{"compound": "gaseous ReO2", "system": "name: rhenium dioxide", "method": "ωB97M-V//ωB97X-D3(BJ)", "ionisation energy (vertical) [eV]": 9.93}
{"compound": "orthorhombic platinum dibismuthide (PtBi₂)", "space_group": "Pbca", "system": "r²SCAN geometry, a < b < c setting", "method": "LAK + Boltzmann transport with a constant relaxation time", "remark": "the same calculation in r2SCAN missed its lab check on Hall coefficients for a constant mean free path; without dispersion, so weakly bound layers or chains may lie too far apart", "ordinary low-field Hall coefficient RH for B ∥ a at 295 K (negative for electrons) [×10⁻¹⁰ m³/C]": -15.6, "normal Hall coefficient at 295 K (low field along b, negative for n-type conduction) [×10⁻¹⁰ m³/C]": -21.1, "low-field ordinary RH (295 K, H ∥ c) [×10⁻¹⁰ m³/C]": -13.6, "directional mean of the ordinary Hall coefficient for ωcτ ≪ 1 at 295 K (RH < 0 for electrons) [×10⁻¹⁰ m³/C]": -16.8}
{"compound": "Si(100)-(2×1):NH₂,H (one pair per dimer, NH₂ confined to one side of the dimer row)", "system": "(dimethylamino)trimethylsilane adsorbed, lateral cell area 1.18 nm², under 10 Pa of gas", "method": "transition-state theory on HSE06-D3(BJ)//r²SCAN+rVV10", "remark": "not checked against measurements", "log10 θeq of the intact molecule at 250 °C, neglecting reactions": -8.1}
{"compound": "elementary step cyclo[CCH(O)CH₂CH₂CCHCHCH]* → cyclo[C(O)CCHCHCHCCH₂CH₂]* + H* on the Rh(211) surface", "method": "rev-vdW-DF2", "transition-state C–H bond length for the bond being broken [Å]": 1.54, "imaginary frequency of the transition state (magnitude, rigid slab) [cm^-1]": 769, "net QTAIM charge on the adsorbate in the transition state [e]": -0.76, "ΔE_ZPE‡ for the forward reaction [eV]": -0.19}
{"compound": "conversion of aqueous [Mg(H₂O)₆]²⁺ to [Mg(C₂H₄NO₂)(H₂O)₄]⁺ with uptake of one C₂H₄NO₂⁻ and loss of 2 H₂O", "system": "ligand, in any protonation state: glycinate", "method": "PBE0-D3(BJ)/SMD//B3LYP-D4 with 12 explicit outer waters", "remark": "the same calculation in ωB97M-V/SMD missed its lab check; the method's mean absolute error on like measurements is 2.2 log units", "decadic logarithm of the complexation constant at 25 °C": 6.2}
{"compound": "a-TiO₂ (4.1 OH/nm²)", "system": "reaction O-H* + MoCl5 → O-MoCl4* + HCl at a full inhibitor layer of 3-hexyne (bound by hexyne + H* → C6H11*; 2.7 per nm²), lateral cell area 1.46 nm², under 10 Pa of gas", "method": "transition-state theory on optB88-vdW//r²SCAN+rVV10", "remark": "not checked against measurements; from a constrained structure, not a true saddle; one patch of a glass that a learned potential made; with estimated vibrations", "activation energy for reaction out of the adsorbed state from the Arrhenius equation at 400 °C [eV]": 0.86, "decadic logarithm of the rate coefficient in s⁻¹ for reaction out of the adsorbed state at 400 °C": 6.7, "base-10 logarithm of the reactive sticking coefficient, 400 °C": -5.0}
{"compound": "CHC(CF3)O adsorbed on Ir(111)", "method": "optB88-vdW//rev-vdW-DF2", "remark": "the same calculation in rev-vdW-DF2 missed its lab check", "formation energy relative to CH₄(g), H₂O(g), HF(g) and H₂(g) [eV]": 4.42}
{"compound": "Σ35 (513)[11-2] symmetric tilt grain boundary in fcc Cu", "method": "r²SCAN + Landauer transport", "remark": "this method missed its lab check", "resistance-area product [fΩ m²]": 0.105, "average reflection probability R [%]": 10.8, "Landauer conductance per unit area [×10¹⁵ S/m²]": 1.030}
{"compound": "non-crystalline In-Ga oxide of metal composition In:Ga = 2:1", "system": "O atom (bonded to 2 In and 1 Ga; 2.24 Å from the defect) at interstitial H (charge +1; as a hydroxyl; nearest metals In at 2.6 Å, In at 2.6 Å, In at 2.9 Å, In at 3.2 Å and Ga at 3.4 Å)", "method": "r2SCAN meta-GGA", "remark": "such values missed their lab check; a learned potential made the glass", "¹⁷O quadrupolar coupling constant C_Q [MHz]": 4.30, "asymmetry parameter η of the electric field gradient tensor": 0.59}
{"compound": "cubic nickel monoaluminide (NiAl)", "space_group": "Pm-3m", "system": "W diffusion via vacancies, Al sublattice, paired with V_Al, rich limits at the elemental references or the onset of spontaneous vacancy formation, other compounds not considered", "method": "r2SCAN meta-GGA", "remark": "this method missed its lab check; diffusion in real samples may be far faster", "activation energy of diffusion with equilibrium vacancies, Ni-rich [eV]": 3.28, "activation energy of diffusion with equilibrium vacancies, Al-rich [eV]": 4.34}
{"compound": "a-Al₂O₃ (7.2 OH/nm²)", "system": "MoCl5 adsorbed on a full inhibitor layer of (dimethylamino)trimethylsilane (bound by SiMe3(NMe2) + H* → SiC3H9* + C2H7N; 2.7 per nm²), slab cell with a surface area of 1.11 nm²", "method": "transition-state theory on optB88-vdW//r²SCAN+rVV10", "remark": "not checked against measurements; one patch of a glass that a learned potential made; the slab has a lower form; with estimated vibrations", "Arrhenius activation energy for molecular desorption (400 °C) [eV]": 0.74, "log10(k_des/s⁻¹) for molecular desorption at 250 °C": 9.4, "log10(k_des/s⁻¹) for molecular desorption at 400 °C": 11.0, "log10(k_des/s⁻¹) for molecular desorption at 550 °C": 12.0}
{"compound": "P21/c ZrO₂ co-doped with 6.25% Gd on the cation sublattice and 3.12% F on the anion sublattice", "system": "fully relaxed Zr₃₀Gd₂O₆₂F₂ supercell, one special quasi-random structure", "method": "HSE06 hybrid DFT", "remark": "not checked against measurements; 4f levels left out", "calculated energy gap (counting any defect levels) [eV]": 5.40}
{"compound": "isolated neutral B–Sn atom pair", "system": "ΔE = E_pair − ΣE_atom, lowest electronic state identified", "method": "scalar-relativistic ωB97M-V", "remark": "not checked against measurements", "pair potential V(r) at r = 0.125 Å [eV]": 11358.7, "pair potential V(r) at r = 0.15 Å [eV]": 8279.4, "pair potential V(r) at r = 0.2 Å [eV]": 4881.5, "pair potential V(r) at r = 0.25 Å [eV]": 3072.3, "pair potential V(r) at r = 0.3 Å [eV]": 2019.1, "pair potential V(r) at r = 0.35 Å [eV]": 1386.9}
{"compound": "cubic scandia", "system": "As on the Sc site (As(Sc)), at the 8a Wyckoff position with 6 O nearest neighbours, average distance 2.12 Å", "method": "DD-RSH-CAM", "remark": "the host's gap may be too wide", "E(0/2+) - E_VBM [eV]": 3.93, "E_CBM - E(0/2+) [eV]": 3.34}
{"compound": "gaseous RuI4", "system": "name: ruthenium tetraiodide", "method": "PBE0-D3(BJ)//ωB97X-D3(BJ)", "remark": "not checked against measurements", "ionisation energy (vertical) [eV]": 8.13, "AIE [eV]": 8.20}
{"compound": "free-standing (-111) slab of monoclinic (P21/c) HfO₂ with 5 cation layers", "system": "44 Å² surface cell, 1 × (one O swapped for 2 Cl) on each of the top and bottom faces", "method": "r²SCAN+rVV10", "remark": "not checked against measurements", "cation layer 1–2 spacing (surface layer = 1, avg. of both sides) [Å]": 3.116, "cation layer 2–3 spacing (surface layer = 1, avg. of both sides) [Å]": 3.141}
{"compound": "an isolated pair of neutral O and P atoms", "system": "lowest electronic state found, head-on collision, by centre-of-mass energy", "method": "scalar-relativistic PBE0", "remark": "not checked against measurements", "internuclear separation at closest approach for E = 1 eV [Å]": 1.142, "internuclear separation at closest approach for E = 3 eV [Å]": 1.112, "internuclear separation at closest approach for E = 10 eV [Å]": 1.037, "internuclear separation at closest approach for E = 30 eV [Å]": 0.918, "internuclear separation at closest approach for E = 100 eV [Å]": 0.737, "internuclear separation at closest approach for E = 300 eV [Å]": 0.513}
{"compound": "amorphous InGaZnO₄ with a low mass density of 5.53 g cm⁻³", "system": "O atom (bonded to 2 In and 1 Ga; 2.84 Å from the defect) at interstitial H (charge +1; as a hydroxyl; nearest metals Ga at 2.4 Å, Ga at 2.6 Å, Zn at 2.6 Å, Zn at 2.9 Å and Ga at 3.0 Å)", "method": "HSE06 on r²SCAN geometries", "remark": "such values missed their lab check; a learned potential made the glass", "¹⁷O quadrupolar coupling constant C_Q [MHz]": 4.59}
{"compound": "gaseous BH2(py)", "system": "name: dihydrido(pyridine)boron", "method": "ωB97M-V//ωB97X-D3(BJ)", "remark": "not checked against measurements", "AIE [eV]": 6.01}
{"compound": "bare W(110)", "system": "(cyclopentadienyl)trimethoxohafnium adsorbed on a full inhibitor layer of acetylacetone (enol) (bound by Hacac → C5H7O2* + ½ H2; 2.7 per nm²), 1.48 nm² cell", "method": "transition-state theory on r²SCAN+rVV10", "remark": "not checked against measurements; with estimated vibrations", "Arrhenius activation energy for molecular desorption (250 °C) [eV]": 0.55, "log10 of the pre-exponential factor for molecular desorption in s⁻¹ at 250 °C": 18.3, "log10(k_des/s⁻¹) for molecular desorption at 150 °C": 11.7, "log10(k_des/s⁻¹) for molecular desorption at 250 °C": 13.0}
{"compound": "isolated neutral Ga–Se atom pair", "system": "ΔE = E_pair − ΣE_atom, lowest electronic state identified", "method": "scalar-relativistic MP2", "remark": "not checked against measurements", "pair potential V(r) at r = 0.25 Å [eV]": 10696.0, "pair potential V(r) at r = 0.6 Å [eV]": 937.0, "pair potential V(r) at r = 0.7 Å [eV]": 542.8, "pair potential V(r) at r = 0.8 Å [eV]": 303.5, "pair potential V(r) at r = 0.9 Å [eV]": 176.8, "pair potential V(r) at r = 1 Å [eV]": 107.2}
{"compound": "a-In–Ga–Zn–O with cation ratio In:Ga:Zn = 1:3:2", "system": "Zn atom (bonded to 5 O at 1.95 to 2.32 Å), pristine structure from quench run 4", "method": "LAK on r²SCAN geometries", "remark": "such values missed their lab check; a learned potential made the glass", "⁶⁷Zn quadrupolar coupling constant C_Q [MHz]": 22.4}
{"compound": "monoclinic HZO (HfZrO₄)", "space_group": "Pc", "system": "W on the Hf site (W(Hf)), polar o-phase, (001) planes stacked Hf/Zr/Hf/Zr, q = +2", "method": "r2SCAN meta-GGA", "average net Bader charge of 2 zirconium atoms at a distance of 3.5 Å from the defect centre [e]": 2.67, "Bader charge of one Hf atom 3.5 Å from the defect center [e]": 2.66, "Bader charge of one O atom 3.6 Å from the defect center [e]": -1.31, "Bader charge of one Zr atom 3.7 Å from the defect center [e]": 2.69, "Bader charge of one Hf atom 3.8 Å from the defect center [e]": 2.66}
{"compound": "Si dangling-bond defect of the Si_2O≡Si type near the interface of HfO₂ on Si(001)", "system": "0.4 Å into the Si from interface 1, the upper (001) face of Si against HfO2, total charge 0, reaction: Si• + H2 → Si-H + H", "method": "r²SCAN+rVV10", "remark": "one path at one site in one model; the released atom ends up bonded, not free; the same calculation in HSE06 missed its lab check", "ΔEIS vs. DB⁰ + H₂(g) [eV]": 0.07, "ETS relative to neutral DB + H₂(g) [eV]": 0.78, "ΔE_rxn (separated reactants → separated products) [eV]": 1.01}
{"compound": "amorphous In-Ga-Zn oxide (In:Ga:Zn = 2:1:1)", "system": "Zn atom (bonded to 4 O; 3.52 Å from the defect) at an O vacancy (charge +2; the missing O was bonded to 2 In, 1 Ga and 1 Zn; nearest metals In at 2.1 Å, Zn at 2.4 Å, Ga at 2.4 Å, In at 2.7 Å and In at 3.5 Å)", "method": "r2SCAN meta-GGA", "remark": "not checked against measurements; a learned potential made the glass; the structure isn't a minimum in HSE06; without the cell's charged background, about 0.2 eV higher per unit of positive charge; with the core hole its sign may differ", "initial-state Zn 1s core-level binding energy shift relative to the Zn average in the defect-free film [eV]": 0.29, "Zn 1s binding energy shift in the initial-state approximation, relative to the same atom without the defect [eV]": 0.06}
{"compound": "e + MoO₂(NH₂) → NH₂ + MoO₂+ + 2e (dissociative ionization, gas phase)", "method": "B2GP-PLYP-D3(BJ)//ωB97X-D3(BJ)", "remark": "not checked against measurements; spin-contaminated", "thermochemical threshold Eth(0 K) [eV]": 12.83}
{"compound": "adsorbed C₂H₂ on TMS-capped α-cristobalite SiO₂(101), 2.4 O-TMS/nm² and 2.4 OH/nm²", "system": "coverage 0.61 per nm², reacted: C3H5 (with CH3 from the surface, on Si)", "method": "rev-vdW-DF2//r²SCAN+rVV10", "remark": "not checked against measurements; one of several forms of this termination; other products may be lower", "reactive chemisorption energy, gas-phase reference (negative = exothermic) [eV]": -1.94}
{"compound": "a-In–Ga–Zn–O with cation ratio In:Ga:Zn = 1:2:1", "system": "Ga atom (bonded to 4 O; 3.85 Å from the defect) at an O vacancy (charge 0; the missing O was bonded to 1 In, 2 Ga and 1 Zn; nearest metals Ga at 1.6 Å, In at 1.7 Å, Ga at 2.1 Å, Zn at 2.5 Å and Zn at 3.6 Å)", "method": "r2SCAN meta-GGA", "remark": "such values missed their lab check; a learned potential made the glass", "gallium-71 quadrupolar coupling C_Q [MHz]": -8.8, "asymmetry parameter η of the electric field gradient tensor": 0.72}
{"compound": "diamond-cubic Ge", "space_group": "Fd-3m", "system": "As on Ge's site next to As on Ge's site, at the measured lattice, charge 0, atom: Ge with 3 Ge at 2.44 to 2.46 Å and 1 As at 2.47 Å, 2.5 Å from the defect", "method": "HSE06 ΔSCF on r²SCAN geometries", "remark": "such values missed their lab check; one k-point can split like atoms by about 0.3 eV", "ΔBE(Ge 2p) vs. defect-free bulk [eV]": 0.14}
{"compound": "gas-phase ion-pair formation e⁻ + CoCp(CO) → CoCp⁻ + CO⁺ + e⁻", "method": "r²SCAN-D4//ωB97X-D3(BJ)", "remark": "not checked against measurements; a structure keeps a stray imaginary mode", "thermochemical threshold Eth(0 K) [eV]": 15.43}
{"compound": "WS₂ multilayer (N = 4) with the atomic-plane sequence AbA CaC AbA BcB", "system": "site order: bottom to top, uppercase = anion", "method": "r²SCAN+rVV10", "remark": "not checked against measurements", "contribution of layer 1 from the bottom to the conduction band minimum [%]": 16, "contribution of layer 2 from the bottom to the conduction band minimum [%]": 47, "contribution of layer 3 from the bottom to the conduction band minimum [%]": 30, "contribution of layer 4 from the bottom to the conduction band minimum [%]": 8}
{"compound": "diffusion of the Si vacancy along the Σ3 (112)[1-10] symmetric tilt grain boundary in fluorite CoSi2", "method": "DFT (PBEsol)", "remark": "not checked against measurements", "energy barrier to migration along [1-10] [eV]": 1.05, "energy barrier to migration along [11-1] [eV]": 1.65, "lowest activation energy for migration along the boundary minus that in the bulk [eV]": -0.68, "migration barrier in the easiest direction minus the bulk's, plus the segregation energy [eV]": -1.61}